Simulation summary

Within PBEsol, beryllium (P63/mmc) is found to have a density of states N(E) averaged over approximately E_F ± 0.2 eV of 0.057 states/eV per atom.